Simulation summary

r²SCAN run on Y6Rh5Cu (Cmmm, #65) finished: density of states within about 0.4 eV of the Fermi level = 0.510 states/eV per atom
LDA run on CrB-type ZrSi finished: density of states within about 0.4 eV of the Fermi level = 0.349 states/eV per atom
HSE run on Pt2AgB (P21/m, #11), Pb_{Ag}, site fraction 1/8 finished: density of states within about 0.4 eV of the Fermi level = 0.218 states/eV per atom
SG4 run on La3Al4 (Immm, #71) finished: density of states within about 0.4 eV of the Fermi level = 1.068 states/eV per atom
WC run on MgPt5As (P4/mmm, #123) finished: density of states within about 0.4 eV of the Fermi level = 0.441 states/eV per atom
SOGGA run on La4PtPd3 (Pmm2) finished: density of states within about 0.4 eV of the Fermi level = 0.740 states/eV per atom
EV93 run on SrAu4ZnIn (I-4m2, #119), neutral O_{i}, 28 atoms per supercell finished: density of states within about 0.4 eV of the Fermi level = 0.298 states/eV per atom
HSE run on Zr2Cu2GeSiP2 (P-4m2, #115) finished: density of states within about 0.4 eV of the Fermi level = 0.112 states/eV per atom
GGA-PBEsol run on PuNi3 (R-3m), Au substituting for Ni (site 1 of 3), 11.1% Au finished: density of states within about 0.4 eV of the Fermi level = 2.121 states/eV per atom, spin polarisation near the Fermi level = 70.85 %, net spin moment of the cell = 14.41 μB, largest spin moment on one atom = 4.618 μB
HSE run on TaMoIr2 (P4/mmm, #123), Pt_{Ir}, site fraction 1/16 finished: density of states within about 0.4 eV of the Fermi level = 0.531 states/eV per atom
r²SCAN run on BaCu6As2 (P4/mmm) finished: density of states within about 0.4 eV of the Fermi level = 0.287 states/eV per atom
MS1 run on RhPd2In4 (I4/mmm, #139) finished: density of states within about 0.4 eV of the Fermi level = 0.464 states/eV per atom
HSE12 run on Ni6In2SnSb (P2, #3), Pb_{In} (site 2 of 2), site fraction 1/6 finished: density of states within about 0.4 eV of the Fermi level = 0.337 states/eV per atom
GGA-PBEsol run on Mn3Ge (I4/mmm), neutral Ge vacancy, 32-atom cell finished: density of states within about 0.4 eV of the Fermi level = 0.838 states/eV per atom, spin polarisation near the Fermi level = -38.91 %, net spin moment of the cell = 10.37 μB, largest spin moment on one atom = 2.722 μB
EV93 run on NiIn2Te4 (I-4, #82), neutral Vac_{In} (site 2 of 2), 35 atoms per supercell finished: density of states within about 0.4 eV of the Fermi level = 0.758 states/eV per atom
HSE12s run on ZrS (P4/nmm, #129), Mg_{Zr}, with 5% magnesium finished: density of states within about 0.4 eV of the Fermi level = 0.445 states/eV per atom